Mo3NbS2Se6 in P-6m2, No. 187, iodine replacing selenium (ISe) (site 3 of 3), 1 out of 18 | r²SCAN+D3(BJ) | density of electronic states g(E) within roughly 0.4 eV on either side of the Fermi level: 0.339 states/eV per atom
Hf6CuGa2 in P-62m, neutral Ga-on-Hf antisite (14-fold site), 27-atom cell | optB86b-vdW | density of electronic states g(E) within roughly 0.4 eV on either side of the Fermi level: 0.873 states/eV per atom
AuCu4Gd in F-43m, No. 216, zinc replacing copper (ZnCu), 1 out of 16 | DFT (PBEsol) | density of electronic states g(E) within roughly 0.4 eV on either side of the Fermi level: 0.482 states/eV per atom | spin polarization near EF: -9.55 % | net spin magnetic moment per cell: 28.3 Bohr magnetons | maximum spin magnetic moment on a single atom: 6.982 Bohr magnetons
Au7Mn in I4/mmm, No. 139, neutral native manganese interstitial (Mn_{i}), 32-atom supercell | HISS | density of electronic states g(E) within roughly 0.4 eV on either side of the Fermi level: 0.237 states/eV per atom | spin polarization near EF: -1.82 % | net spin magnetic moment per cell: 4.448 Bohr magnetons | maximum spin magnetic moment on a single atom: 4.553 Bohr magnetons
Al5Mo2Ni in P4/mmm, No. 123, tungsten replacing molybdenum (WMo) (next to 12 Al), 1 out of 8 | DFT (PBEsol) | density of electronic states g(E) within roughly 0.4 eV on either side of the Fermi level: 0.661 states/eV per atom | spin polarization near EF: -2.33 % | net spin magnetic moment per cell: 0.295 Bohr magnetons | maximum spin magnetic moment on a single atom: 0.049 Bohr magnetons
CaMg8Y3 in P3m1, No. 156, neutral carbon interstitial (C_{i}), 36-atom supercell | OFR2 | density of electronic states g(E) within roughly 0.4 eV on either side of the Fermi level: 0.842 states/eV per atom
Ag3Ba2MgSn4 in C222, No. 21, bismuth replacing tin (BiSn) (site 1 of 3), 1 out of 12 | r²SCAN+SOC | density of electronic states g(E) within roughly 0.4 eV on either side of the Fermi level: 0.403 states/eV per atom
LaPt4Zn in Cmmm, Li substituting for Zn, 1 in 6 | hybrid DFT (HSE06) | density of electronic states g(E) within roughly 0.4 eV on either side of the Fermi level: 0.330 states/eV per atom